Calculated properties

gas-phase reaction Si(nPr)Cl3 + NH3 → SiCl3(NH2) + C3H8; ωB97M-V//PBE0-D3(BJ); heat of reaction at 298 K (ΔH, negative if exothermic) -51.2 kJ/mol; free energy change ΔG for the reaction at 298 K, 1 bar -58 kJ/mol; free energy change ΔG for the reaction at 500 K, 1 bar -64 kJ/mol; free energy change ΔG for the reaction at 700 K, 1 bar -71 kJ/mol
gas-phase reaction Mo(iPrCp)2H2 + NH3 → Mo(iPrCp)2H(NH2) + H2; ωB97M(2)//PBE0-D3(BJ) (remark: not checked against measurements); heat of reaction at 298 K (ΔH, negative if exothermic) 68.1 kJ/mol
the gas-phase addition Ta((CH3)3CN)(N(CH3)2)3 + HI → Ta((CH3)3CNH)(N(CH3)2)3I; PBE0-D3(BJ)//ωB97X-D3(BJ) (remark: not checked against measurements); heat of reaction ΔH at 298 K -148.4 kJ/mol
vapor-phase oxidative addition (OA) step Ni(CO)3 + HCl → NiHCl(CO)3; CCSD(T)//ωB97X-D3(BJ) (remark: the same calculation in ωB97M-V missed its lab check on transition metals' reaction enthalpies; a large T1 diagnostic); heat of reaction ΔH at 298 K 6.6 kJ/mol
gas-phase reaction IrHF4 → IrF3 + HF; r²SCAN-D4//PBE0-D3(BJ) (remark: not checked against measurements; spin-orbit coupling is treated only roughly; a ground state's spin is unsure); heat of reaction at 298 K (ΔH, negative if exothermic) 79.8 kJ/mol
gas-phase reaction Hf(CH3O)(MeCp)2(CH3) → Hf(HCHO)(MeCp)2 + CH4; RPBE//PBE0-D3(BJ) (remark: not checked against measurements); ΔH_rxn at 298 K 63.5 kJ/mol
gas-phase reaction C6H6 → cyclo[CCHCHCHCHCH] + H; r²SCAN+rVV10//PBE0-D3(BJ); ΔH_rxn at 298 K 447.8 kJ/mol
gas-phase reaction Ru3(CO)12 → Ru3(CO)11 + CO; PBE0-D3(BJ) (remark: the same calculation in ωB97M-V missed its lab check); ΔH_rxn at 298 K 165.5 kJ/mol; reaction entropy at 298 K and 1 bar 170 J/(mol K)
the gas-phase addition MoO2Br2 + N2H4 → MoO(NH2NH)(OH)Br2; ωB97M-V//ωB97X-D3(BJ) (remark: not checked against measurements); heat of reaction ΔH at 298 K -46.7 kJ/mol; free enthalpy of reaction ΔrG at 100 °C and 1 bar 18.9 kJ/mol; free enthalpy of reaction ΔrG at 200 °C and 1 bar 36.3 kJ/mol; free enthalpy of reaction ΔrG at 300 °C and 1 bar 53.3 kJ/mol; free enthalpy of reaction ΔrG at 400 °C and 1 bar 70.0 kJ/mol
gas-phase ligand-exchange reaction NbF5 + TiCl4 → NbClF4 + TiCl3F; r²SCAN-D4//ωB97X-D3(BJ) (remark: not checked against measurements); heat of reaction ΔH at 298 K 3.1 kJ/mol
gas-phase reaction Ti(NMe2)4 → TiH(NMe2)3 + MeN=CH2; ωB97M-V//PBE0-D3(BJ) (remark: not checked against measurements); heat of reaction at 298 K (ΔH, negative if exothermic) 184.2 kJ/mol; free energy change ΔG for the reaction at 298 K, 1 bar 135 kJ/mol; free energy change ΔG for the reaction at 500 K, 1 bar 98 kJ/mol; free energy change ΔG for the reaction at 700 K, 1 bar 62 kJ/mol
gas-phase reaction Si(NHiPr)(OMe)3 → Si(NH2)(OMe)3 + propene; PBE0-D3(BJ) (remark: not checked against measurements); heat of reaction at 298 K (ΔH, negative if exothermic) 78.5 kJ/mol; reaction entropy at 298 K and 1 bar 185 J/(mol K)
gas-phase reaction Sc(OMe)3 + NH3 → Sc(NH2)(OMe)2 + MeOH; ωB97M(2)//PBE0-D3(BJ) (remark: not checked against measurements); heat of reaction at 298 K (ΔH, negative if exothermic) 75.4 kJ/mol
abstraction MoO2Cl2(g) + H(g) → MoO2Cl(g) + HCl(g); PW6B95-D3(BJ)//ωB97X-D3(BJ) (remark: the same calculation in ωB97M-V missed its lab check on transition metals' reaction enthalpies); heat of reaction ΔH at 298 K -19.0 kJ/mol
gas-phase reaction Al(EtCp)I2 → AlI2 + EtCp; optB88-vdW//PBE0-D3(BJ) (remark: not checked against measurements); ΔH_rxn at 298 K 280.2 kJ/mol
gas-phase reaction Pt(MeCp)(CH3)3 → Pt(CH3)2 + cyclo[C(CH3)CHCH(CH3)CHCH]; rev-vdW-DF2//PBE0-D3(BJ) (remark: not checked against measurements); ΔH_rxn at 298 K 130.0 kJ/mol
gas-phase reaction Ir(EtCp)(chd) → Ir(CH3)(chd) + cyclo[C(CH2)CHCHCHCH], chd: 1,3-cyclohexadiene; PBE0-D3(BJ) (remark: not checked against measurements); ΔH_rxn at 298 K 349.8 kJ/mol; reaction entropy at 298 K and 1 bar 203 J/(mol K)
the gas-phase reaction AlH2(SH) → AlH + H2S; PBE0-D3(BJ) (remark: not checked against measurements); heat of reaction at 298 K (ΔH, negative if exothermic) 234.7 kJ/mol; reaction entropy at 298 K and 1 bar 125 J/(mol K)
the gas-phase ligand exchange Zn(C2H5)2 + AlI3 → Zn(C2H5)I + Al(C2H5)I2; CCSD(T)//ωB97X-D3(BJ) (remark: not checked against measurements); heat of reaction ΔH at 298 K -44.7 kJ/mol
vapor-phase oxidative addition (OA) step MoCl4 + SiH4 → MoH(SiH3)Cl4; PBE0-D3(BJ)//ωB97X-D3(BJ) (remark: the same calculation in ωB97M-V missed its lab check on transition metals' reaction enthalpies; a species has a lower, rearranged form); heat of reaction ΔH at 298 K 117.3 kJ/mol
the gas-phase reaction Si(OCH3)3(CH2CH2CH3) + SiH3OH → Si(OCH3)2(OSiH3)(CH2CH2CH3) + CH3OH, second reactant: a molecular model of a lone silanol, in its smallest model; surface modeled: silica; r²SCAN-D4//ωB97X-D3(BJ) (remark: not checked against measurements); heat of reaction ΔH at 298 K -21.2 kJ/mol
vapor-phase oxidative addition (OA) step CuCl + CH4 → CuH(CH3)Cl; ωB97M-V//ωB97X-D3(BJ) (remark: this method missed its lab check on transition metals' reaction enthalpies; a species has a lower, rearranged form); heat of reaction ΔH at 298 K 270.0 kJ/mol; free enthalpy of reaction ΔrG at 100 °C and 1 bar 299.1 kJ/mol; free enthalpy of reaction ΔrG at 200 °C and 1 bar 307.0 kJ/mol; free enthalpy of reaction ΔrG at 300 °C and 1 bar 314.6 kJ/mol; free enthalpy of reaction ΔrG at 400 °C and 1 bar 321.8 kJ/mol
SiH2Cl2 + (CH3)3CNH2 → SiHCl2NHC(CH3)3 + H2 (gas-phase protonolysis); CCSD(T)//ωB97X-D3(BJ); heat of reaction ΔH at 298 K -65.8 kJ/mol
gas-phase reaction InEt2(hmds) + H2O → InEt2(OH) + SiMe3(NHSiMe3), hmds: bis(trimethylsilyl)amido; CCSD(T)//PBE0-D3(BJ) (remark: not checked against measurements); heat of reaction at 298 K (ΔH, negative if exothermic) 6.8 kJ/mol